- Ba2S8Zr3 (C2/m): r²SCAN bulk modulus 52 GPa